Simulation summary

Q: What does DFT-PBEsol give for a neutral In vacancy in InGaN2 (P-4m2) (32-atom cell, from the pure elements)?
A: The defect formation energy is 5.96 eV.

Q: What does BLYP give for a neutral Sn vacancy in alpha-PbO2-type SnO2 (Pbcn) (48-atom cell, O-rich) (remark: doubtful: it includes the strain energy of another functional's geometry)?
A: The defect formation energy is 6.13 eV.

Q: What does PET-OMAD-S (machine-learned potential) give for a neutral P vacancy in In4PAs3 (Cmm2) (32-atom cell, from the pure elements)?
A: The defect formation energy is 2.18 eV.

Q: What does DFT (r2SCAN) give for a neutral magnesium vacancy (V_{Mg}) (site 1 of 3) in Mg5 O6 Zn1 (#12) (24-atom cell, from the pure elements)?
A: The defect formation energy is 8.87 eV.

Task: estimate the DFT-PBEsol result for a neutral magnesium vacancy (V_{Mg}) in ordered Mg0.25Zn0.75O (#221) (32-atom cell, from the pure elements).
Answer: defect formation energy 7.10 eV

Q: What does DFT-PBEsol give for a neutral tantalum vacancy (V_{Ta}) in Si4 Ta1 Ti3 (#47) (32-atom cell, from the pure elements)?
A: The defect formation energy is 1.28 eV.

Task: estimate the rev-vdW-DF2 result for a neutral sulfur antisite on the phosphorus site (S_{P}) in Mn1 P1 S3 (#12) (30-atom cell, from the pure elements).
Answer: defect formation energy 1.96 eV

Task: estimate the SevenNet-0 (machine-learned potential) result for a neutral chlorine vacancy (V_{Cl}) in Cl2 Cs1 I1 (#166) (32-atom cell, from the pure elements) (remark: doubtful: it relaxed to a cell whose proportions differ from the given one's by over 8%).
Answer: defect formation energy 1.32 eV

Task: estimate the DFT-PBE result for neutral copper at an interstitial site (Cu_{i}) in wurtzite AlAs (36-atom cell, As-rich).
Answer: defect formation energy 1.78 eV

Q: What does WC give for a neutral magnesium antisite on the calcium site (Mg_{Ca}) in C14 CaMg2 (36-atom cell, Mg-rich) (remark: doubtful: it includes the strain energy of another functional's geometry)?
A: The defect formation energy is 0.28 eV.

Task: estimate the MACE-MPA-0 (machine-learned potential) result for a neutral carbon vacancy (V_{C}) in C2 Hf5 N3 (#12) (30-atom cell, from the pure elements).
Answer: defect formation energy 2.01 eV

Q: What does SevenNet-0 (machine-learned potential) give for a neutral O interstitial in Ti5Al2C3 (R-3m) (40-atom cell, from the pure elements)?
A: The defect formation energy is -2.74 eV.

Q: What does LAK give for a neutral Se vacancy (next to 3 Cr) in MoCrS2Se2 (P3m1) (24-atom cell, from the pure elements) (remark: doubtful: it includes the strain energy of another functional's geometry)?
A: The defect formation energy is -1.11 eV.

Task: estimate the DFT-PBE result for a neutral arsenic antisite on the gallium site (As_{Ga}) in ordered In0.75Ga0.25As (#215) (32-atom cell, from the pure elements).
Answer: defect formation energy 1.65 eV

Task: estimate the DFT-PBE result for a neutral copper vacancy (V_{Cu}) (site 1 of 2) in Cl1 Cu3 S3 Te1 (#8) (under +0.5% of biaxial strain in the (11-20) plane, 32-atom cell, from the pure elements).
Answer: defect formation energy 0.49 eV

Q: What does DFT-PBE give for a neutral Be vacancy in alpha-quartz BeF2 (P3121) (27-atom cell, Be-rich)?
A: The defect formation energy is 12.00 eV.

Q: What does PET-OMat-S (machine-learned potential) give for a neutral silicon antisite on the cobalt site (Si_{Co}) (next to 6 Co, 3 Ge and 4 Si) in ordered CoGe0.5Si0.5 (#4) (32-atom cell, from the pure elements)?
A: The defect formation energy is 2.97 eV.

Q: What does optB88-vdW give for a neutral nitrogen vacancy (V_{N}) (next to 2 Ge and 1 Sn) in ordered Sn1.5Ge1.5N4 (#174) (28-atom cell, from the pure elements)?
A: The defect formation energy is 1.39 eV.

Q: What does DFT (r2SCAN) give for a neutral native nickel interstitial (Ni_{i}) in Co1 Ni1 Si8 Ti2 (#65) (24-atom cell, from the pure elements)?
A: The defect formation energy is -0.29 eV.

Q: What does DFT (r2SCAN) give for neutral hydrogen at an interstitial site (H_{i}) in Ge1 Si1 Ti1 (#43) (36-atom cell, from the pure elements)?
A: The defect formation energy is 0.45 eV.

Q: What does DFT (r2SCAN) give for a neutral tungsten antisite on the titanium site (W_{Ti}) (site 1 of 2) in C1 N4 Ti2 W3 (#156) (40-atom cell, from the pure elements) (remark: doubtful: it includes the strain energy of another functional's geometry)?
A: The defect formation energy is 1.80 eV.

Task: estimate the SCAN result for a neutral selenium vacancy (V_{Se}) in Ge1 Se1 (#62) (under +2% of biaxial strain in the (100) plane, 32-atom cell, Se-rich) (remark: doubtful: it includes the strain energy of another functional's geometry).
Answer: defect formation energy 2.49 eV

Task: estimate the PET-OMat-S (machine-learned potential) result for a neutral ruthenium vacancy (V_{Ru}) in Al1 Cu1 Ru1 (#216) (24-atom cell, from the pure elements).
Answer: defect formation energy -1.00 eV

Q: What does PBE+D3(BJ) give for a neutral tellurium antisite on the antimony site (Te_{Sb}) in a sheet of Bi1 Sb1 Te3 (20-atom cell, from the pure elements)?
A: The defect formation energy is 1.04 eV.